Calculated properties

Compound; Space group; Case; Theory; Remark; Result
acetic acid adsorbed on bare rutile SnO2(110); -; coverage 0.78 × 10¹⁴ cm⁻², molecular state; r2SCAN+rVV10; at best metastable, as a reacted form is lower in r2SCAN+rVV10; "energy cost of deforming the surface to its adsorbed geometry 0.32 eV; adsorbate distortion energy 0.26 eV; interaction term of the adsorption energy, with adsorbate and surface in their deformed geometries -2.16 eV; E_ads,nl (nonlocal dispersion part of the adsorption energy) -0.30 eV"
clean (0001) facet of Ru; -; "reaction RuCpEt(CO)2 → Ru(C5H5)Et(CO)* + CO* (RuCpEt(CO)2 = dicarbonyl(cyclopentadienyl)(ethyl)ruthenium) at a full inhibitor layer of acetic acid (bound by AcOH → C2H3O2* + ½ H2; 7.6 per nm²), lateral cell area 1.57 nm², under 10 Pa of gas"; transition-state theory on rev-vdW-DF2//r2SCAN+rVV10; "not checked against measurements; a surface atom is drawn up, over an unknown barrier; from a constrained structure, not a true saddle; the top may be a constrained point on the way into the layer; with estimated vibrations"; log10 of the rate constant from the adsorbed state in s⁻¹ at 250 °C -37.2
cubic PtAl2; No. 225; missing Pt atom (V_Pt); r2SCAN + dilute-defect thermodynamics; this method missed its lab check on diffusion in compounds; "apparent activation energy of defect formation at 300 °C in the perfectly stoichiometric compound 1.80 eV; effective formation energy at 300 °C with 0.2 at.% excess Al 0.80 eV; effective formation energy at 300 °C with 0.2 at.% excess Pt 2.30 eV"
Pca2₁ Hf0.5Zr0.5O2 with 3.12% Sr on cation sites, compensated by vacancies on 1.56% of O sites; -; (001) layer strained biaxially by 0%, random alloy modelled by a single Zr16Hf15SrO63 SQS, no domain walls, long axis as 1 and polarization direction as 3, fluorite taken as the nonpolar reference; DFT (LDA); not checked against measurements; d33,f along the film normal -4.33 pm/V
wurtzite AlN; P63mc; V on Al's site, neutral, 2 unpaired electrons, 1e20 defects/cm³; HSE06 (partly with r2SCAN force constants) + T-matrix and Boltzmann transport; "the same calculation in r2SCAN missed its lab check; leaves out scattering by the defect's spin or reorientation"; "κ_lat perpendicular to c at 300 K 198 W m-1 K-1; c-axis lattice thermal conductivity κL at 300 K 187 W m-1 K-1"
low-density non-crystalline InGaZnO4 (mass density 5.53 g/cm³); -; "O atom (bonded to 1 In, 2 Ga and 1 Zn; 3.01 Å from the defect) at interstitial H (charge -1; as H on metal; nearest metals Ga at 1.5 Å, Ga at 2.5 Å, Ga at 2.6 Å, Zn at 3.2 Å and Ga at 3.4 Å)"; DFT-r2SCAN; "such values missed their lab check; a learned potential made the glass; usually not the lowest form at this charge; includes a lasting rearrangement of the glass"; "nuclear quadrupole coupling constant C_Q of ¹⁷O 2.94 MHz; electric-field-gradient (EFG) asymmetry η 0.75"
zinc-blende SiGe; -; W incorporated on the Si sublattice (W_Si), ordered-alloy cell, N↑ − N↓ equivalent to 2 μB with defect charge 0 and 1 μB with defect charge -1; HISS; "the same atoms are lower as another defect; the spin is unsure; this method missed its lab check"; "(-/0) defect level above the top of the valence band 1.34 eV; (-/0) defect level below the bottom of the conduction band 0.01 eV"
uncovered (111) face of rhodium; -; "Si atom (in C6H18N3Si; bonded to 3 N, and to 2 Rh of the surface) of reacted SiH(NMe2)3 (split into C6H18N3Si (on Rh) and H (on Rh)), surface coverage 1.01 nm⁻²"; r2SCAN+rVV10; other products may be lower; "smallest bond length d(Si–N) 1.73 Å; longest Si–N bond length 1.83 Å; minimum Si–Rh bond distance to the substrate 2.30 Å; distance from Si to the farthest surface Rh atom bonded to it 2.64 Å; height along the surface normal, measured from the adsorbate-free slab's topmost heavy atom 2.1 Å"
the reaction CH3CH* → CH2CH* + H* on Al-terminated γ-TiAl(110); -; -; optB88-vdW//rev-vdW-DF2; the same calculation in rev-vdW-DF2 missed its lab check; forward activation barrier from the adsorbed reactant 1.08 eV
gas-phase dissociative electron attachment e⁻ + HfCl3(OtBu) → HfCl3⁻ + OtBu; -; -; PBE0-D3(BJ)//ωB97X-D3(BJ); not checked against measurements; thermochemical threshold at 0 K 4.17 eV
monoclinic (P21/c) ZrO2 with La on 3.12% and Ga on 3.12% of cation sites and compensating vacancies on 1.56% of O sites; -; zero pressure, one Zr30LaGaO63 SQS; r2SCAN+rVV10; -; "β 98.7 deg; volume per cation 35.21 Å^3"
gas-phase reaction MnCp(CO)2(CNMe) → MnCp(CO)(CNMe) + CO; -; CNMe: methyl isocyanide; ωB97M(2)//PBE0-D3(BJ); "this method missed its lab check; far from the other functionals"; bond strength as the dissociation enthalpy at T = 298 K 301.7 kJ mol⁻¹
surface-hydroxylated m-HfO2(-111) (2.3 OH_t and 2.3 OH_br per nm²); -; "N atom (bonded to 2 C and Hf; accepting an H bond from O; one of 2 alike) of intact adsorbed HfCp(NMe2)3, surface coverage 0.76 nm⁻²"; r2SCAN on r2SCAN+rVV10 geometries; -; "atoms-in-molecules (AIM) charge on N in the ground state -1.28 e; Bader atomic charge q(N) in the core-hole final state, hole charge counted -1.20 e; adsorbate's uptake of Bader electrons in response to core ionisation (overstates the charge transfer) 0.10"
atomic I adsorbed on Si-terminated hexagonal MoSi2(10-11); -; -; rev-vdW-DF2; "this method missed its lab check; the surface itself rearranges"; "binding energy to the surface (negative if bound) -2.68 eV; formation energy w.r.t. HI(g) + H2(g) -1.56 eV"
gas-phase dissociation MeNO2 → NO2 + CH3; -; parent molecule: nitromethane; B2GP-PLYP-D3(BJ)//ωB97X-D3(BJ); not checked against measurements; bond dissociation energy D_0 2.42 eV
reaction Fe(CO)2(NO)(g) → Fe(CO)(NO)(g) + CO(g); -; -; ωB97M-V//ωB97X-D3(BJ); "not checked against measurements; spin-contaminated"; bond dissociation energy D_0 1.10 eV
an isolated pair of neutral F and Pb atoms; -; lowest electronic state found, relative to the separate atoms; scalar-relativistic PBE0; not checked against measurements; "interaction energy ΔE_int at 0.6 Å 644.1 eV; interaction energy ΔE_int at 0.7 Å 376.2 eV; interaction energy ΔE_int at 0.8 Å 228.3 eV"
cubic NiSi2; No. 225; free-standing (111) slab, 4.97 nm thick,, 48 atomic planes, both surfaces ending in Si 0.78 Å above the adjacent Ni plane as cut; PBEsol on rescaled r2SCAN geometries; -; electronic density of states at the Fermi energy, N(EF) 0.296 states/(eV atom)
3C-SiC; No. 216; Zn incorporated on the Si sublattice (Zn_Si), charge state -2, free-carrier scattering neglected, defect concentration 1 × 10²⁰ cm⁻³; HSE06 (partly with r2SCAN force constants) + T-matrix and Boltzmann transport; the same calculation in r2SCAN missed its lab check on dopants that give free carriers; "average phonon-defect scattering rate at 2 THz due to the mass difference only 0.13 ns⁻¹; average phonon-defect scattering rate at 3 THz due to the mass difference only 0.81 ns⁻¹; average phonon-defect scattering rate at 4 THz due to the mass difference only 3.6 ns⁻¹; average phonon-defect scattering rate at 6 THz due to the mass difference only 56 ns⁻¹; average phonon-defect scattering rate at 8 THz due to the mass difference only 120 ns⁻¹; average phonon-defect scattering rate at 12 THz due to the mass difference only 47 ns⁻¹"
the gas-phase dissociation InMe(SiH3)⁻ → InMe + SiH3⁻; -; -; ωB97M-V//ωB97X-D3(BJ); not checked against measurements; ΔE_diss(0 K) 1.31 eV
V_O defect in amorphous In-Ga-Zn oxide, In/Ga/Zn = 2/1/2; -; site average; DD-PBE0; "a learned potential made the glass; not checked against measurements; in r2SCAN it would probably ionise first at most sites; a larger cell would probably lower r2SCAN's barrier at most sites"; lowest single-hop vacancy migration barrier, charge 0 2.09 eV
Pt(CH3)* + O* → Pt(CH2)* + OH* on Pt(111); -; -; harmonic transition-state theory on r2SCAN+rVV10//rev-vdW-DF2; the same calculation in rev-vdW-DF2 missed its lab check on barriers; "log10 k_fwd (s⁻¹ per site, unit coverages) at 200 °C -3.8; log10 k_fwd (s⁻¹ per site, unit coverages) at 300 °C -1.0; log10 k_fwd (s⁻¹ per site, unit coverages) at 400 °C 0.9; log10 of the reverse reaction rate per site in s⁻¹ at unit coverages and 300 °C 0.6"
gaseous SnMe; -; -; PBE0-D3(BJ); spin-orbit coupling is treated only roughly; "Sn-L bond length (L bound through C) 2.191 Å; intrinsic atomic orbital (IAO) charge of the central Sn atom 0.30 e; QTAIM atomic charge q(Sn) at the central atom 0.44 e"
surface reaction CH2CHCCH* → CHCHCCH* + H* on the Si-terminated IrSi(011) surface (axes b < a < c); -; -; rev-vdW-DF2; not checked against measurements; reaction energy with each species adsorbed separately 0.11 eV
cubic C; No. 227; glide on (111) with slip vector 1/2[1-10], shuffle-type slip, 10×10²⁰ h⁺/cm³ of free carriers; PBEsol on r2SCAN geometries; not checked against measurements; unstable stacking-fault energy, also relaxed sideways 8732 mJ/m²
BuSH adsorbed on β-Si3N4(0001) with 6.0 F and 6.0 NH per nm²; -; coverage 0.67 × 10¹⁴ cm⁻², molecular state; RPBE-D3//r2SCAN+rVV10; not checked against measurements; ΔE_ads (negative means binding) -0.50 eV
gaseous TiCl3(OAc); -; -; PBE0-D3(BJ); -; "molecular dipole moment 4.25 D; highest occupied molecular orbital (HOMO) energy -8.98 eV; calculated frontier orbital energy gap 5.54 eV; ZPE 146.8 kJ mol⁻¹; S°_298 443 J/(mol K); harmonic IR peak position of the most intense band 1510 cm^-1"
thermal ALD of CoSi2 on Si-terminated CoSi2(111) from Co(iPr-amd)2, then SiCl4, then H2; -; doses: 10 Pa for 2 s then 100 Pa for 10 s then 100 Pa for 10 s, with 5 s purges, iPr-amd: N,N'-diisopropylacetamidinate; a mean-field microkinetic model on optB88-vdW//rev-vdW-DF2 (worse than guessing on published processes); "this model missed its lab check; growth from the precursor alone may be false; the precursor already loosens a ligand as it lands; the model has no sink for the precursor's carbon, so any that stays limits growth; saturation is unsure, as dense layers rebuild the surface; self-limited growth, off the film's composition, with solid Si3N4 favoured; growth that counts as self-limited may still rise with the dose"; "net growth per cycle (GPC) of Co at 400 °C 13 atoms/nm²; net growth per cycle (GPC) of Si at 400 °C 0.051 atoms/nm²"
tetragonal W2N; No. 141; random distribution of O on the N sublattice, 19% of N sites, equivalent to 6.2 per 100 total lattice sites, no thermal vibrations, isotropic average; PBEsol + Kubo-Greenwood; not checked against measurements; "residual electrical resistivity 34.9 micro-ohm cm; residual electrical resistivity normalized by defect concentration 5.6 μΩ cm per % of sites"
Hf4NiP; P4/mcc; r2SCAN structure; LAK + Boltzmann transport with a constant relaxation time; "the same calculation in r2SCAN missed its lab check on Hall coefficients for a constant mean free path; a component's sign depends on the scattering that is assumed"; "ordinary low-field Hall coefficient RH for B ∥ a at 295 K (negative for electrons) 1.38 ×10⁻¹⁰ m³/C; ordinary part of the weak-field Hall coefficient at 295 K for H//c (RH < 0 if electron-like) -5.85 ×10⁻¹⁰ m³/C; orientationally averaged weak-field ordinary Hall coefficient at 295 K -1.03 ×10⁻¹⁰ m³/C"
Si(111), with one H on each top Si atom; -; etch step Cl2(g) → Cl (on a further Si) + Cl (on its neighbour Si), with the surface's Si-Si and Si-Si and Si-H parted (the first reaction of Cl2 near the Si-Si back bond of (*Si)3SiH), 1.15 nm² cell; rev-vdW-DF2//r2SCAN+rVV10; "r2SCAN+rVV10 missed its lab check on barriers; another bond may react more easily"; "E(TS) − E(adsorbed state) 0.48 eV; transition-state energy vs. reactants at infinite separation 0.22 eV; activation barrier in the reverse direction 1.23 eV; overall barrier (largest rise from any state to a later one) 0.48 eV"
SiMe3(OH) adsorbed on bare Mo(110); -; coverage 0.89 × 10¹⁴ cm⁻², molecular state; rev-vdW-DF2; the same calculation in r2SCAN+rVV10 missed its lab check; ΔE_ads (negative means binding) -1.01 eV